BLYP run on NbMo2 (I4/mmm, no. 139) (remark: doubtful: it includes the strain energy of another functional's geometry) finished: formation energy from the elements = -0.08 eV/atom
HSE06 hybrid DFT run on Sc8CS4 (R-3m) finished: bulk modulus = 89 GPa
HSE06 hybrid DFT run on CdHg2SeTe2 (Cmc2_1, no. 36) finished: calculated band gap = 0.45 eV
r2SCAN meta-GGA run on ScMn3S4 (Pm-3m, no. 221) (remark: not the ground state) finished: bulk modulus = 90 GPa
r2SCAN meta-GGA run on Cs2TlTiBr6 (I4/mmm, no. 139), Se_Br defect, sublattice concentration 1/18 (remark: doubtful: it includes the strain energy of another functional's geometry) finished: substitution energy = 0.44 eV
PET-OMat-S (machine-learned potential) run on TiPdTe4 (P-3m1, no. 164), neutral Ti_Pd defect, 24-atom supercell, referenced to the pure elements (remark: doubtful: it includes the strain energy of another functional's geometry) finished: formation energy E_f = -0.73 eV
HISS run on Ba2ThS6 (P4_2/nmc, no. 137), (100) facet, film 10.9 angstroms in thickness finished: E_vac − E_CBM = 2.58 eV
PET-OMat-S (machine-learned potential) run on ScZr4In5 (P4/mmm, no. 123), (101) facet, film 9.3 angstroms in thickness finished: surface energy = 1.27 J/m²
HSE06 hybrid DFT run on Mg2RhBiO6 (R3), Co substituting for Rh, 1 in 4 finished: calculated energy separation between the highest filled and lowest empty states = 1.215 eV
GGA-PBEsol run on RbKAg2Te2 (P-3m1, no. 164), (11-20) facet, film 11.8 angstroms in thickness finished: ionization potential (IP) = 4.37 eV
HSE06 hybrid DFT run on BaBiBO4 (C2/m, no. 12) finished: calculated minimum vertical band gap = 4.713 eV
r2SCAN meta-GGA run on LiFeSn2O6 (C2/c), (001) surface, 11.0 Å film (remark: not the ground state) finished: magnetic moment per atom = 0.50 μ_B/atom
r2SCAN meta-GGA run on Heusler ScPd2Sn, (110) facet, film 11.5 angstroms in thickness finished: mean density of states in a window of roughly ±0.2 eV centred on EF = 0.443 states/eV per atom
DFT-LDA run on ScHfAg (Pnma, no. 62), (001) facet, film 6.0 angstroms in thickness finished: workfunction = 3.17 eV
HSE06 hybrid DFT run on δ-Pd2Al3, Ag_Pd defect, 3.57% Ag doping finished: mean density of states in a window of roughly ±0.4 eV centred on EF = 0.192 states/eV per atom
HSE06 hybrid DFT run on Mg3Zr (P4/mmm), neutral H interstitial, 32-atom cell, Zr-rich (remark: doubtful: it includes the strain energy of another functional's geometry) finished: formation energy E_f = -0.80 eV
HSE12+SOC run on InAl5N3P3 (P3m1, no. 156), Sb_P defect (next to 3 Al and 1 In), sublattice concentration 1/12 finished: mean density of states in a window of roughly ±0.4 eV centred on EF = 0.043 states/eV per atom
r2SCAN+SOC run on BaCuBiSe3 (P2_1/m, no. 11) (remark: doubtful) finished: hole effective mass (harmonic mean over directions) = 1.363 m_0
RS-DDH run on K3CuC4N4 (R3c, no. 161), neutral V_N defect (site 1 of 2), simulation box of 24 atoms finished: calculated largest energy gap near the Fermi level = 4.951 eV, calculated energy separation between the highest filled and lowest empty states = 4.951 eV, net spin magnetic moment per cell = 3 μ_B, maximum local spin moment = 1.731 μ_B
GGA-PBEsol run on SC16 GaAs, N_As defect, sublattice concentration 1/16 finished: substitution energy = 0.71 eV
PET-OMat-S (machine-learned potential) run on CaLaRh2Sn4 (P-1, no. 2) finished: Hill-averaged shear modulus GH = 26.80 GPa, Hill Young's modulus EH = 70.97 GPa, highest Γ-point phonon frequency of the simulation cell = 177.2 cm-1, mixing energy relative to CaRhSn2 and LaRhSn2 in the Cmcm structure = 0.400 meV atom⁻¹, isotropic Poisson ratio (VRH) = 0.324, longitudinal sound velocity vl (polycrystalline) = 3.681 km s⁻¹
r2SCAN meta-GGA run on CuInHfO4 (Pmc2_1, no. 26), La_Hf defect, sublattice concentration 1/4 finished: mean density of states in a window of roughly ±0.4 eV centred on EF = 0.172 states/eV per atom
LAK run on Ge2O3, atomically thin sheet finished: calculated largest energy gap near the Fermi level = 4.518 eV, calculated energy separation between the highest filled and lowest empty states = 4.518 eV
r2SCAN+D3(BJ) run on Ca2PN3 (Cmce), (001) surface, 11.2 Å film finished: calculated minimum vertical band gap = 2.967 eV
HISS run on Mn2ZnC (R-3m, no. 166), (11-20) facet, film 8.4 angstroms in thickness finished: magnetic moment per atom = 1.58 μ_B/atom
GGA-PBEsol run on Rh2AgZn3 (Cmmm) finished: mean density of states in a window of roughly ±0.4 eV centred on EF = 0.236 states/eV per atom
rVV10 run on MgNiP (P6_3/mmc, no. 194), S_P defect, sublattice concentration 1/8 finished: mean density of states in a window of roughly ±0.4 eV centred on EF = 0.445 states/eV per atom
r2SCAN meta-GGA run on ScZr2Zn3 (P4/mmm, no. 123) finished: atomic volume = 18.4 Å^3/atom
GGA-PBEsol run on Zr2V3Pt (P6_3/mmc, no. 194) finished: formation energy from the elements = -0.44 eV/atom
r2SCAN-L run on Mg2PdNi (P4/mmm) finished: mean density of states in a window of roughly ±0.4 eV centred on EF = 0.385 states/eV per atom
r2SCAN meta-GGA run on Pd8TeS (P-4) finished: aggregate shear-wave velocity VS = 1.882 km s⁻¹, ΘD (elastic) = 251.0 K
MS-PBEl run on TaNb2 (I4/mmm), (001) surface, 14.8 Å film finished: workfunction = 3.51 eV